Simulation summary

Sc$_{3}$MoO$_{6}$ (space group #148) by r²SCAN+U+rVV10 → formation enthalpy -3.43 eV atom⁻¹